La2PtAg (space group P2_1/m) | r2SCAN | unscreened intraband plasma energy: 3.92 eV | lowest principal unscreened plasma frequency: 3.51 eV | energy of the lowest-lying plasmon: 11.72 eV | localized surface plasmon resonance quality factor −ε_1/ε_2 at 633 nm: 0.42 | total solar absorptance of an opaque surface: 42 % | T_lum (film thickness 10 nm): 41 %